Simulation summary

hexagonal HfSiC₂ (P6̄m2) was studied in r2SCAN, where its near-Fermi-level density of states (DOS, window half-width ≈ 0.2 eV) equals 0.158 states/eV per atom and its average v_F equals 5.045 10⁵ m/s.
Within SCAN, tetragonal SrRu₂As₂ (I4/mmm) is found to have a near-Fermi-level density of states (DOS, window half-width ≈ 0.2 eV) of 0.350 states/eV per atom.
monoclinic SrNb₂C₂ (P2/m) (-2% equibiaxial strain in (010)) was studied in BLYP, where its near-Fermi-level density of states (DOS, window half-width ≈ 0.2 eV) equals 0.459 states/eV per atom, its energy relative to the unstrained structure equals 12.35 meV atom⁻¹ and its average in-plane stress (tensile positive) equals -5.562 GPa.
tetragonal Ca₂RuSnO₆ (P4/mmm) was studied in PBE, where its near-Fermi-level density of states (DOS, window half-width ≈ 0.2 eV) equals 0.291 states/eV per atom, its spin polarization near E_F equals -33.73 % and its largest local spin magnetic moment μ_spin equals 1.030 μB.
tetragonal ThPb₂ (P4/nmm) was studied in r2SCAN, where its near-Fermi-level density of states (DOS, window half-width ≈ 0.2 eV) equals 0.611 states/eV per atom, its Voigt–Reuss–Hill shear modulus equals 15.92 GPa, its E_Hill equals 44.13 GPa, its elastic stiffness constant C11 equals 103.4 GPa, its elastic stiffness constant C12 equals 72.92 GPa and its elastic stiffness constant C13 equals 32.89 GPa.
rhombohedral Al₂NP (R3̄m) was studied in TPSS, where its near-Fermi-level density of states (DOS, window half-width ≈ 0.2 eV) equals 0.200 states/eV per atom and its average v_F equals 8.021 10⁵ m/s.
NiCoO2 (R-3m) (on the lattice of PtCoO2) was studied in PBEsol (remark: doubtful), where its near-Fermi-level density of states (DOS, window half-width ≈ 0.2 eV) equals 0.787 states/eV per atom, its spin polarization near E_F equals -7.35 % and its largest local spin magnetic moment μ_spin equals 0.514 μB.
Within WC, monoclinic CoNiGeSi (P2₁) (+1.6% equibiaxial strain in (001)) is found to have a near-Fermi-level density of states (DOS, window half-width ≈ 0.2 eV) of 0.480 states/eV per atom, an energy relative to the unstrained structure of 4.961 meV atom⁻¹ and an average in-plane stress (tensile positive) of 3.994 GPa.
orthorhombic Ti₂NbGe₆ (C222) (biaxially strained by -3% in the (010) plane, cell otherwise fixed) was studied in PBEsol, where its near-Fermi-level density of states (DOS, window half-width ≈ 0.2 eV) equals 0.323 states/eV per atom.
Within PBE, cubic NdRh₃C (Pm3̄m) (-0.75% equibiaxial strain in (001)) (remark: doubtful) is found to have a near-Fermi-level density of states (DOS, window half-width ≈ 0.2 eV) of 4.485 states/eV per atom.
Within PBEsol, hexagonal CaPb₂ (P6₃/mmc) (-2% equibiaxial strain in (0001)) is found to have a near-Fermi-level density of states (DOS, window half-width ≈ 0.2 eV) of 0.483 states/eV per atom, an energy relative to the unstrained structure of 8.854 meV atom⁻¹ and an average in-plane stress (tensile positive) of -2.249 GPa.
tetragonal SrCoSO₂ (P4/mmm) was studied in PBE, where its near-Fermi-level density of states (DOS, window half-width ≈ 0.2 eV) equals 0.754 states/eV per atom, its spin polarization near E_F equals -67.23 % and its largest local spin magnetic moment μ_spin equals 1.812 μB.
MoReSe4 (P-6m2) (at 1.5 GPa) was studied in LDA (VWN), where its near-Fermi-level density of states (DOS, window half-width ≈ 0.2 eV) equals 0.568 states/eV per atom.
PdAs2 (I4/mmm) was studied in LDA (VWN), where its near-Fermi-level density of states (DOS, window half-width ≈ 0.2 eV) equals 0.412 states/eV per atom and its average v_F equals 7.888 10⁵ m/s.
Within RPBE+D3, monoclinic ordered P₂S₁.₅Se₁.₅ (Cm) (biaxially strained by +2.4% in the (001) plane, cell otherwise fixed) is found to have a near-Fermi-level density of states (DOS, window half-width ≈ 0.2 eV) of 0.126 states/eV per atom.
cubic LaCoO₃ (Pm3̄m) (under an applied pressure of 7.5 GPa) was studied in LDA (remark: doubtful: the result may owe much to the strain of another method's geometry), where its near-Fermi-level density of states (DOS, window half-width ≈ 0.2 eV) equals 0.841 states/eV per atom, its spin polarization near E_F equals -80.00 % and its largest local spin magnetic moment μ_spin equals 1.225 μB.